crystal  symmetry  functional  volume [A^3/atom]
TiSi$_3$O$_8$  P-4  PBE  17.6